Calculated properties

crystal  symmetry  case  method  remark  result
tetragonal ScTiPd<sub>6</sub>  P4/mmm  Au dopant on a Pd site (Au<sub>Pd</sub>) (next to 8 Pd and 4 Ti), substitution level 1/24  r2SCAN  doubtful  substitution energy -0.1 eV
TaNb2Co9  R-3m  (0001) surface, 18.5 Å film  MACE-MPA-0 (machine-learned potential)  -  surface energy 2.2 J/m²
orthorhombic HfZr<sub>5</sub>VSb<sub>2</sub>  Amm2  -  MACE-MPA-0 (machine-learned potential)  -  formation energy -0.4 eV per atom
tetragonal Cu2HgSnTe4  I-42m  cobalt atom occupying a mercury lattice site (Co(Hg)), 1 in 4  r2SCAN  -  substitution energy 0.4 eV
cubic Rb<sub>2</sub>TiF<sub>6</sub>  -  -  PBEsol  -  lattice constant a 8.594 Å
orthorhombic SrPd<sub>2</sub>Sb  Pnma  (100) slab, 7.8 Å thin film  r²SCAN+SOC  -  density of states within about 0.2 eV of the Fermi level 0.654 states/eV per atom
HP2-SiS<sub>2</sub>  -  Bi dopant on a Si site (Bi<sub>Si</sub>) (site 1 of 3), substitution level 1/12  r2SCAN  doubtful  net spin moment of the cell 0.334 μB; largest spin moment on one atom 0.081 μB
tetragonal Sc<sub>3</sub>RhNi<sub>2</sub>  P4/mmm  (101) slab, 9.0 Å thin film  r2SCAN  doubtful  density of states within about 0.2 eV of the Fermi level 0.618 states/eV per atom